Computed values

When A15 Ti3Sb (uniaxial strain ε = -3% along [110]) is calculated with DFT (PBE), the crystal density is 6.226 g cm⁻³, the ⟨dNN⟩ is 2.678 Å, the minimum first-shell distance around Ti is 2.600 Å, the longest Ti bond length in the first coordination shell is 3.297 Å and the mean ε_trans is 1.282 %. When TaNb4CrN6 (P3m1, trigonal) (uniaxial strain ε = +1.6% along [11-20]) is calculated with MS2, the theoretical band-gap energy is 0.0 eV. When PbSnSe2 (R-3m, rhombohedral) is calculated with DFT (PBEsol), the crystal density is 7.343 g cm⁻³, the ⟨dNN⟩ is 2.997 Å, the lattice parameter along the a axis is 4.259 Å, the c lattice constant is 20.89 Å and the mean Se-site bond distance (CN = 6) is 3.013 Å. When ZnSnN2 (R-3m, rhombohedral) is calculated with PBE+D3(BJ), the cell volume per atom is 11 A^3/atom. We ran rigid-ion Morse (force field) on BaSr2O3 (P-3m1) (-3% uniaxial strain along [0001], other dimensions held) (remark: without LO-TO splitting) and found that its ω_max(Γ) is 468 cm-1. We ran vdW-DF-cx on Mg2ZrGeO6 (R3) and found that its electron effective mass m* is 0.54 mₑ. We ran PET-OMAD-S+D3(BJ) (machine-learned potential) on a nanosheet of ZrNBr (both in-plane lattice constants changed by -1%) and found that its energy difference ΔE with respect to the unstrained lattice is 2.819 meV atom⁻¹ and its mean in-plane 2D stress (positive = tensile) is -2.491 N/m. We ran DFT-LDA on VSn2NbSe8 (P2/m, monoclinic) and found that its DOS within ~0.4 eV of EF is 0.425 states/eV per atom, its spin polarization P close to the Fermi level is 35.85 % and its largest local spin magnetic moment μ_spin is 1.456 μB. When Co4Mn3Al (Im-3m, cubic) is calculated with MACE-MPA-0 (machine-learned potential), the cell volume per atom is 12 A^3/atom. We ran DFT (PBEsol) on La5ScO9 (R3, rhombohedral) (remark: doubtful) and found that its hole conductivity effective mass (directional harmonic mean) is 5.556 mₑ. We ran DFT (PBE) on rock salt PbSe and found that its electron effective mass m* is 0.13 mₑ. Measurements on it find an electron mass of 0.07 m_e (300 K). We ran PET-MAD-S 1.6 (machine-learned potential) on α-Ga2O3 (R-3c) (+4.5% shear strain between [0001] and [1-100]) and found that its energy difference ΔE with respect to the unstrained lattice is 5.047 meV atom⁻¹ and its shearing stress is 3.703 GPa. When Ruddlesden-Popper Sr2SnO4 (I4/mmm, tetragonal) ((001) biaxial strain, ε = +0.5%) is calculated with DFT (PBEsol), the electron effective mass m* is 0.35 mₑ. We ran SevenNet-0 (machine-learned potential) on Ti2VCo3 (P3m1, trigonal) (under 6 GPa) and found that its cell volume per atom is 13 A^3/atom. We ran rev-vdW-DF2 on ordered PbSi1.5Ge0.5C2 (P3m1, trigonal) ((0001) biaxial strain, ε = -0.75%) and found that its cell volume per atom is 15 A^3/atom. We ran optB88-vdW on Sc2GeSiO7 (Cm) (remark: doubtful) and found that its hole conductivity effective mass (directional harmonic mean) is 2.893 mₑ.